Computed values

With r2SCAN+rVV10, we obtain for Mg2MnHgTe4 [P3m1] (remark: not the ground state) a volume of 33.3 Å³/atom.

Calculations on ordered Ge0.625Si0.375 [Pm] (+1.2% biaxial strain parallel to (001)) with r²SCAN (remark: without LO-TO splitting) yield a top optical phonon of 404 cm-1.